Simulation summary

CuHg2GaTe3S (space group No. 8), (001) biaxial strain, ε = +2.4% by PET-OMAD-S+D3(BJ) (machine-learned potential) → average volume per atom 27.4 Å^3/atom
Y3Si2 (space group No. 127) by PET-OMat-S (machine-learned potential) → average volume per atom 23.7 Å^3/atom